First-principles data

We ran r2SCAN with semicore states on a Ga atom (bonded to 5 O at 1.82 to 2.28 Å) in amorphous phase of In-Ga-Zn-O with 1:2:1 cation stoichiometry (pristine, quenched model 6) (remark: such values missed their lab check; a learned potential made the glass; the sign means little, as η is near 1) and found that its quadrupole coupling C_Q of ⁷¹Ga is -27.6 MHz. When the reaction Si-O + HBr → Si-Br + H-O of one molecule with one Si-O bond in amorphous La2Si2O7 (at one 1.66 Å bond picked for a low transition state, with the attacked Si bonded to 4 O, and the leaving O to 2 Si at an angle of 123° to the bond) is calculated with r2SCAN+rVV10 (remark: this method missed its lab check on reaction energies; a learned potential made the glass; other bonds change too; the search is unsure in glasses with a metal), the free energy of reaction (each gas at 1 bar, 25 °C) is 0.93 eV, the free energy of reaction (each gas at 1 bar, 400 °C) is 1.54 eV and the free energy of reaction (each gas at 1 bar, 900 °C) is 2.33 eV. When an O vacancy with added 2 H near the interface of amorphous ZrO2 on amorphous SiO2 (1.2 Å into the amorphous ZrO2 from interface 1) is calculated with TASK (remark: one site in one model; the same calculation in HSE06 missed its lab check), the transition level above valence band of amorphous ZrO2 (+2/0) is 2.89 eV. When an O atom (bonded to 1 In, 1 Ga and 2 Zn; 3.97 Å from the defect) at interstitial H (charge +1; as a hydroxyl; nearest metals Ga at 2.2 Å, Ga at 2.4 Å, Zn at 2.5 Å, In at 3.0 Å and In at 3.0 Å) in amorphous phase of In-Ga-Zn-O with 3:2:1 cation stoichiometry is calculated with r2SCAN (remark: such values missed their lab check; a learned potential made the glass; the sign means little, as η is near 1), the quadrupole coupling C_Q of ¹⁷O is 1.33 MHz and the field-gradient asymmetry η is 0.91. When the etch step *AsH + HF(g) → F (on 1 In) + *AsH-H (HF splitting its H-F bond; once the site has reacted with 1 HF) on adsorbate-free InAs(110) (simulation cell of 1.57 nm²) is calculated with rev-vdW-DF2//r2SCAN+rVV10 (remark: not checked against measurements; a higher saddle may lie on the way; the saddle covers only a later part of the step), the activation barrier (from the adsorbed state) is 1.14 eV and the transition-state energy (relative to the separated reactants) is 0.09 eV. When diffusion of H along the Σ3 (111) symmetric tilt grain boundary with a [1-10] tilt axis in bcc W is calculated with r2SCAN (remark: this method missed its lab check), the segregation energy from its most stable site in bulk W (negative if bound) is -1.18 eV. We ran r2SCAN on Sb migration by the vacancy mechanism in W2C (P-31m) (on W's site, paired with a vacancy of W) (remark: this method missed its lab check) and found that its activation energy of diffusion at a fixed vacancy concentration is 1.85 eV. We ran r2SCAN on Be-doped antipolar orthorhombic Pbca ZrO2 with 3.12% Be on the cation sites and 1.56% charge-compensating O vacancies on the O sites (in-plane lattice fixed to the polar phase's (111) plane at +2% biaxial strain, most stable orientation of this phase, one Zr31BeO63 special quasirandom structure) (remark: not checked against measurements) and found that its computed band gap (counting any defect levels) is 4.13 eV. When (Na, In)-codoped w-ZnO with Na on 25% and In on 25% of cation sites (zero stress, one Zn24Na12In12O48 SQS supercell, coherent switching path through the planar layered-hexagonal structure) is calculated with LDA (remark: not checked against measurements), the switching barrier is 18.8 meV per formula unit and the energy of the reversed state relative to the start, with the dopants left in place is -4.7 meV per formula unit. When Os on Si's site in α-quartz SiO2 (P3221) (charge +2, spin 1, about C2 symmetry, nucleus: Os with 4 O at 1.77 to 1.78 Å, part of the defect and with the most spin) is calculated with DD-PBE0 on HSE06 geometries (remark: transition-metal guests' couplings missed their lab check; the ground state is unsure; the orbital term is left out, and may be large; the isotropic part lacks core polarization), the axial ¹⁸⁹Os hyperfine coupling b (A∥ = a + 2b) is -11.4 MHz. When wurtzite ZnO with Zr on 4.17% of the cation sites and compensating vacancies on 4.17% of the cation sites (stress-free, one quasi-random Zn44Zr2O48 cell) is calculated with PBEsol (remark: not checked against measurements), the lattice constant a is 3.250 Å and the lattice constant c is 5.163 Å. When Ir on Si's site in beta-Si3N4 (P63/m) (charge -1, spin 1, about Cs symmetry, nucleus: N with 2 Si at 1.66 to 1.67 Å and 1 Ir at 1.94 Å, 1.94 Å from the atom with the most spin) is calculated with HSE06 (remark: the ground state is unsure), the net p spin on the atom (in its PAW sphere) is 0.110 electrons.